Within HSE06 on r2SCAN geometries, an O atom (bonded to 2 In, 1 Ga and 1 Zn; 3.00 Å from the defect) at an O vacancy holding two H (charge 0; as two H on metals; the missing O was bonded to 2 In, 1 Ga and 1 Zn; nearest metals Zn at 2.0 Å, Ga at 2.4 Å, In at 2.5 Å, In at 2.5 Å and Ga at 3.3 Å) in reduced-density amorphous InGaZnO4 (ρ = 4.75 g cm⁻³) (remark: such values missed their lab check; a learned potential made the glass) is found to have an electric quadrupole coupling constant C_Q of the O-17 nucleus of 3.46 MHz.
Within r²SCAN, an O atom (bonded to 3 In and 1 Zn; to 3 In and 2 Zn without the defect; 3.23 Å from the defect) at an O vacancy holding two H (charge +2; as one H on metal and a hydroxyl; the missing O was bonded to 1 In and 3 Zn; nearest metals Zn at 1.9 Å, Zn at 2.0 Å, Zn at 2.4 Å, In at 2.6 Å and Ga at 3.1 Å) in amorphous 1:1:4 indium-gallium-zinc oxide (remark: such values missed their lab check; a learned potential made the glass) is found to have an electric quadrupole coupling constant C_Q of the O-17 nucleus of -0.82 MHz and an asymmetry η_Q of the quadrupole coupling tensor of 0.24.
Within LAK on r2SCAN geometries, an O atom (bonded to 4 Ga; 3.16 Å from the defect) at an O vacancy holding one H (charge -1; as H on metal; the missing O was bonded to 3 Ga; nearest metals Ga at 1.7 Å, Ga at 1.9 Å, Ga at 2.3 Å, Ga at 3.4 Å and Ga at 3.6 Å) in non-crystalline Ga2O3 (remark: such values missed their lab check; a learned potential made the glass; metals trap two of the electrons, and in HSE06 such forms are almost never as stable as charge +1) is found to have an electric quadrupole coupling constant C_Q of the O-17 nucleus of -2.54 MHz.
An O atom (bonded to 2 In and 1 Ga; 2.33 Å from the defect) at an O vacancy (charge +2; the missing O was bonded to 3 In and 1 Ga; nearest metals In at 2.2 Å, Ga at 2.3 Å, In at 2.3 Å, In at 2.8 Å and Ga at 3.1 Å) in a-InGaO (In:Ga = 3:1) was studied in LAK on r2SCAN geometries (remark: such values missed their lab check; a learned potential made the glass), where its electric quadrupole coupling constant C_Q of the O-17 nucleus equals 4.96 MHz.
Within LAK on r2SCAN geometries, an O atom (bonded to 2 In and 1 Zn; 3.13 Å from the defect) at an O vacancy holding one H (charge +1; as H on metal; the missing O was bonded to 2 Ga and 1 Zn; nearest metals Ga at 1.8 Å, Zn at 1.9 Å, Ga at 2.6 Å, Ga at 2.7 Å and Ga at 3.7 Å) in amorphous 2:1:1 indium-gallium-zinc oxide (remark: such values missed their lab check; a learned potential made the glass) is found to have an electric quadrupole coupling constant C_Q of the O-17 nucleus of 3.97 MHz.
An O atom (bonded to 3 In; 1.93 Å from the defect) at an O vacancy (charge +2; the missing O was bonded to 4 In; nearest metals In at 1.9 Å, In at 2.3 Å, In at 2.6 Å, In at 2.8 Å and In at 3.0 Å) in non-crystalline In2O3 was studied in LAK on r2SCAN geometries (remark: such values missed their lab check; a learned potential made the glass; the sign means little, as η is near 1), where its electric quadrupole coupling constant C_Q of the O-17 nucleus equals 3.25 MHz.
An O atom (bonded to 1 Ga and 2 Zn; 3.90 Å from the defect) at an O vacancy holding one H (charge -1; as H on metal; the missing O was bonded to 1 In and 3 Ga; nearest metals Ga at 1.8 Å, Ga at 2.2 Å, In at 2.2 Å, Ga at 2.4 Å and Ga at 3.0 Å) in amorphous 1:3:2 indium-gallium-zinc oxide was studied in r²SCAN (remark: such values missed their lab check; a learned potential made the glass; metals trap two of the electrons, and in HSE06 such forms are almost never as stable as charge +1; includes a lasting rearrangement of the glass), where its electric quadrupole coupling constant C_Q of the O-17 nucleus equals 5.64 MHz and its asymmetry η_Q of the quadrupole coupling tensor equals 0.88.
An O atom (bonded to 2 Ga and 1 Zn; to 2 Ga and 2 Zn without the defect; 3.64 Å from the defect) at an O vacancy holding two H (charge 0; as two H on metals; the missing O was bonded to 1 In, 2 Ga and 1 Zn; nearest metals Ga at 1.8 Å, Ga at 2.1 Å, In at 2.1 Å, Zn at 2.6 Å and Zn at 3.6 Å) in amorphous 1:2:1 indium-gallium-zinc oxide was studied in HSE06 on r2SCAN geometries (remark: such values missed their lab check; a learned potential made the glass), where its electric quadrupole coupling constant C_Q of the O-17 nucleus equals 3.76 MHz.